Compound  Space group  System  Functional  Remark  Result
Ti2Cr  Cmcm  +2.4% uniaxial strain along [010], other dimensions held  DFT-PBEsol  -  DOS within ~0.2 eV of EF 1.500 states/eV per atom; total energy per atom referenced to zero strain 5.283 meV/atom; uniaxial stress (tension positive) 4.353 GPa
K3AlP2  Ibam  +2.4% biaxial strain in the (001) plane, other dimensions held  DFT-HSE06  -  theoretical min. direct gap 1.393 eV
CoIr3Sb4Te4  R3  -  DFT-HSE06  -  theoretical electronic band gap 1.16 eV
TaNbPd  P4/nmm  -  PBEsol+DMFT  -  maximum long-time d-shell magnetic moment in the paramagnetic phase 0.112 μB; largest unscreened (instantaneous) d-shell local moment 1.727 μB; quasiparticle mass enhancement 1.050
CsK2CeCl6  R3  -  DFT-PBEsol  -  volume 36.2 Å^3/atom
ordered W0.25Mo0.75Se2  P-6m2  -  rVV10  -  formation energy -0.56 eV atom⁻¹
Ag2AuTlTiSe4  P-42m  -  MACE-MPA-0 (machine-learned potential)  without LO-TO splitting  maximum zone-center phonon frequency (no LO-TO splitting) 265 cm^-1
Ca2PdPtN2  Pmmm  -  mBEEF  -  volume 17.0 Å^3/atom